Computed values

According to r2SCAN, LiAg3O4 in P2/m has a net magnetic moment μ of 0.00 μB/atom. According to r2SCAN, a neutral tellurium vacancy (V<sub>Te</sub>) in rhombohedral Mo<sub>6</sub>ThTe<sub>8</sub> in R-3, no. 148 has a net magnetic moment of the vacancy supercell relative to the pristine supercell of 0.00 μ_B. According to r2SCAN, the (102) surface of ErScNi in Pm (no spin) has a surface energy per unit area of 1.34 J m-2. At the r2SCAN level, cubic Mg<sub>4</sub>Na<sub>3</sub>KH<sub>12</sub> in Im-3, no. 204 shows a computed E<sub>g</sub>^dir of 3.86 eV. According to HSE06, Ba2CuScO4 in P4/mmm has a computed band gap of 3.46 eV. According to PBEsol, Cu3VO4 in I-42m has a volume of 11.3 Å^3/atom. According to r2SCAN, BaY2Pd3 in P4/mmm has a volume of 23.8 Å^3/atom. At the r2SCAN level, cubic Be<sub>2</sub>RuTi in Fm-3m, no. 225 shows a net magnetic moment μ of 0.00 μB/atom. At the r2SCAN+rVV10 level, tetragonal Bi<sub>8</sub>W<sub>44</sub>Zr<sub>8</sub>K<sub>5</sub> in P4/mmm, no. 123 shows a crystallographic density D<sub>x</sub> of 11.91 g/cc, a cohesive energy of 6.85 eV atom⁻¹ and a total density of states (TDOS) at E<sub>F</sub> of 0.38 per eV per atom. According to r2SCAN, a neutral Mg vacancy in Li3Mg2Be2Al3S10 in I-42d has a net magnetic moment of the vacancy supercell relative to the pristine supercell of 2 μ_B. According to r2SCAN+rVV10, cubic AsS<sub>3</sub> in I2<sub>1</sub>3, no. 199 has a formation energy per atom of 0.05 eV atom⁻¹. According to r2SCAN, tetragonal ReNb<sub>2</sub> in I4/mmm, no. 139 has a bulk modulus B of 239 GPa. According to DD-RSH-CAM, Mg11(CN2)9(OH)2Cl2 in P-3m1 has a computed band gap energy E<sub>g</sub> from DD-RSH-CAM of 4.28 eV. At the r2SCAN level, tetragonal AlAu<sub>4</sub>S<sub>4</sub> in I-42m, no. 121 shows a crystallographic density D<sub>x</sub> of 7.55 g/cc, an energy relative to competing phases of 95 meV per atom, a cohesive energy of 3.58 eV atom⁻¹ and a total density of states (TDOS) at E<sub>F</sub> of 0.36 per eV per atom. At the r2SCAN level, orthorhombic Si<sub>3</sub>C<sub>2</sub> in Pnna, no. 52 shows a crystallographic density D<sub>x</sub> of 2.88 g/cc, an energy relative to competing phases of 163 meV per atom and a cohesive energy of 5.92 eV atom⁻¹. At the r2SCAN level, tetragonal GdBaB<sub>4</sub>C<sub>4</sub> in P4/mbm, no. 127 shows a modulus of rigidity (G) of 104 GPa and a modulus of elasticity of 254 GPa. At the r2SCAN level, hexagonal Rh<sub>3</sub>W in P6<sub>3</sub>/mmc, no. 194 shows a formation energy per atom of -0.28 eV atom⁻¹. At the HSE06 level, orthorhombic AlAgSeS in I2<sub>1</sub>2<sub>1</sub>2<sub>1</sub>, no. 24 shows a computed band gap of 2.71 eV. According to r2SCAN, tetragonal YCsH<sub>4</sub> in P4/mbm, no. 127 has a net magnetic moment μ of 0.00 μB/atom. According to r2SCAN, monoclinic W<sub>2</sub>Zr<sub>5</sub>Y<sub>4</sub>C<sub>8</sub> in C2/m, no. 12 has a bulk modulus B of 125 GPa. According to r2SCAN, Sc7ZrN8 in Fm-3m has a bulk modulus B of 221 GPa. At the r2SCAN level, orthorhombic ZnCuMg in Imma, no. 74 shows a modulus of rigidity (G) of 61 GPa and a modulus of elasticity of 150 GPa. According to r2SCAN+rVV10, orthorhombic platinum silicide in Pnma, no. 62 has a crystallographic density D<sub>x</sub> of 12.39 g/cc, an energy relative to competing phases of -38 meV per atom, a cohesive energy of 6.15 eV atom⁻¹ and a total density of states (TDOS) at E<sub>F</sub> of 0.22 per eV per atom. When it is measured, the density is 12.394 g/cm³ (MnP type, X-ray density). According to r2SCAN+rVV10, hexagonal indium monotelluride in P6<sub>3</sub>/mmc, no. 194 has a net magnetic moment μ of 0.00 μB/atom.